Simulation summary

According to rSCAN, CoPtSi₄ (No. 166) has a mean density of states in a window of roughly ±0.4 eV centred on E_F of 0.208 states/eV per atom.
At the r2SCAN level, FeLi₂Ni₉ (No. 123) shows a mean density of states in a window of roughly ±0.4 eV centred on E_F of 0.731 states/eV per atom, a spin polarisation in the vicinity of the Fermi level of -62.14 % and a largest local spin magnetic moment μ_spin of 3.106 Bohr magnetons.
At the PBEsol level, Co₄Ge₆Mn (No. 121) shows a mean density of states in a window of roughly ±0.4 eV centred on E_F of 0.425 states/eV per atom, a spin polarisation in the vicinity of the Fermi level of -17.46 %, a G_VRH of 75.24 GPa, an E_VRH of 193.3 GPa, an elastic stiffness coefficient c11 of 266.2 GPa and an elastic stiffness coefficient c12 of 79.88 GPa.
At the r2SCAN level, Al₂Ni₉Si (No. 123) shows a mean density of states in a window of roughly ±0.4 eV centred on E_F of 0.894 states/eV per atom.
At the PBEsol level, CaMnO2 (P4/mmm) (spins up-down-up-down) shows a mean density of states in a window of roughly ±0.4 eV centred on E_F of 0.268 states/eV per atom, a largest local spin magnetic moment μ_spin of 2.954 Bohr magnetons and a ΔE vs. the calculation with initially parallel spins of -53.49 meV per Mn atom.
At the HSE12 level, Cr₃N₄Nb₄W (No. 38) (uniaxial [100] strain of +1%) shows a mean density of states in a window of roughly ±0.4 eV centred on E_F of 0.258 states/eV per atom.
According to LDA, Hf₃Se₈Ta (No. 166) has a mean density of states in a window of roughly ±0.4 eV centred on E_F of 0.300 states/eV per atom.
At the PBEsol level, Ge₃Hf₅ (No. 193) (biaxial ε_∥ = -1.5%, (0001) plane) shows a mean density of states in a window of roughly ±0.4 eV centred on E_F of 0.504 states/eV per atom, an E_strain of 10.13 meV/atom and a mean in-plane normal stress in the tension-positive convention of -5.815 GPa.
According to r2SCAN, MoP₂V (No. 156) has a mean density of states in a window of roughly ±0.4 eV centred on E_F of 0.495 states/eV per atom and a total-energy difference E − E(ordered P63/mmc) of 52.86 meV/atom.
According to HSE06, MoNi₅Si₆ (No. 99) has a mean density of states in a window of roughly ±0.4 eV centred on E_F of 0.251 states/eV per atom.
According to SCAN, Al₁₂NbTiW₂ (No. 47) (uniaxial [100] strain of +1.5%) has a mean density of states in a window of roughly ±0.4 eV centred on E_F of 0.316 states/eV per atom.
According to OFR2, Co₃Ga₂Mn (No. 164) (under an applied pressure of 6 GPa) has a mean density of states in a window of roughly ±0.4 eV centred on E_F of 0.596 states/eV per atom, a spin polarisation in the vicinity of the Fermi level of 36.94 % and a largest local spin magnetic moment μ_spin of 2.914 Bohr magnetons.
At the HISS+SOC level, Nb₈Ni₃Ru (No. 12) (remark: doubtful: it relaxed to a cell whose proportions differ from the given one's by over 8%) shows a mean density of states in a window of roughly ±0.4 eV centred on E_F of 0.670 states/eV per atom.
At the SCAN+rVV10 level, Pt₂Se₁₀Sn₂Ta (No. 12) shows a mean density of states in a window of roughly ±0.4 eV centred on E_F of 0.299 states/eV per atom.
According to r2SCAN, Mo₂Nb₃Ru (No. 65) (biaxial ε_∥ = +0.75%, (001) plane) has a mean density of states in a window of roughly ±0.4 eV centred on E_F of 0.549 states/eV per atom, an E_strain of 2.490 meV/atom and a mean in-plane normal stress in the tension-positive convention of 3.456 GPa.
According to TM, Ag₁₂In₃Sn (No. 229) has a mean density of states in a window of roughly ±0.4 eV centred on E_F of 0.321 states/eV per atom.